DFT results

MS2 gives hP12-tungsten diboride a D(E) averaged from about 0.4 eV below to about 0.4 eV above E_F of 0.268 states/eV per atom.

HSE06 gives gold-site silver (Ag_Au) (14-fold site) in BiCu₄Au₈ (space group C2/m) (1/16 substitution) a D(E) averaged from about 0.4 eV below to about 0.4 eV above E_F of 0.280 states/eV per atom.

HSE03 gives oxygen-site phosphorus (P_O) in ruthenium trioxide (RuO₃) (space group P6₃22) (1/18 substitution) a D(E) averaged from about 0.4 eV below to about 0.4 eV above E_F of 0.339 states/eV per atom.

PBEsol predicts that the neutral rhodium vacancy (V_Rh) (next to 6 Ce and 3 Pb) in PbRhCe (space group P-62m) (27 atoms per supercell) has a D(E) averaged from about 0.4 eV below to about 0.4 eV above E_F of 3.612 states/eV per atom, a spin polarization ratio near the Fermi energy of 23.58 %, a net spin magnetization integrated over the cell of 2.15 μB and a largest single-site spin moment (m_max) of 0.311 μB.

HSE12s predicts that Pt₃Co₆NbTi₂ (space group Pm) has a D(E) averaged from about 0.4 eV below to about 0.4 eV above E_F of 0.322 states/eV per atom.

LDA gives tellurium-site selenium (Se_Te) (next to 3 Cu and 1 Sn) in SnCu₂Te₃ (space group Cm) (1/15 substitution) a D(E) averaged from about 0.4 eV below to about 0.4 eV above E_F of 0.224 states/eV per atom.

HSE06 predicts that a neutral Ni vacancy (site 2 of 3) in Y2MnNi4P3 (space group P-4m2) (40-atom cell) has a D(E) averaged from about 0.4 eV below to about 0.4 eV above E_F of 0.323 states/eV per atom, a spin polarization ratio near the Fermi energy of 3.58 %, a net spin magnetization integrated over the cell of 19.23 μB and a largest single-site spin moment (m_max) of 4.034 μB.

optB88-vdW gives MoMn2Ga (space group P4/mmm) a D(E) averaged from about 0.4 eV below to about 0.4 eV above E_F of 1.025 states/eV per atom, a spin polarization ratio near the Fermi energy of -25.82 % and a largest single-site spin moment (m_max) of 0.339 μB.

optB88-vdW predicts that selenium-site bromine (Br_Se) (site 1 of 3) in ZrHfSe₃Te (space group P-3m1) (1/18 substitution) has a D(E) averaged from about 0.4 eV below to about 0.4 eV above E_F of 0.293 states/eV per atom.

r2SCAN+D3(BJ) gives MoTaS₂Se₂ (space group Pmc2₁) a D(E) averaged from about 0.4 eV below to about 0.4 eV above E_F of 0.456 states/eV per atom.

r2SCAN+SOC gives the neutral nitrogen interstitial (Nᵢ) in Mo₄C₃Si (space group Pmm2) (32 atoms per supercell) a D(E) averaged from about 0.4 eV below to about 0.4 eV above E_F of 0.312 states/eV per atom.

HSE06 gives InAg₇ (space group Fm-3m) a D(E) averaged from about 0.4 eV below to about 0.4 eV above E_F of 0.200 states/eV per atom.